DFT results

crystal	symmetry	system	method	remark	result
Y2B3C	Imm2	-	RPA@r2SCAN	-	formation energy -0.6 eV/atom
monoclinic Mg2Sn2P3As	C2	ε_biax = +0.75% in the (001) plane	PBEsol+D3(BJ)	-	energy relative to the unstrained cell 0.768 meV/atom; mean in-plane stress, positive in tension 0.661 GPa
LaZn2AlGe	Imm2	-	PBEsol+D3(BJ)	-	volume 18 Å³/atom
Mo2C	R-3m	-	DFT-HSE06	without LO-TO splitting	highest zone-center phonon 664 cm-1